Computed values

compound; symmetry; functional; density of states N(E) averaged over approximately E_F ± 0.4 eV [states/eV per atom]
tetragonal Ti2Si; I4/mcm; PBEsol+SOC; 0.661
orthorhombic TaPd3; Pmmn; SOGGA; 0.513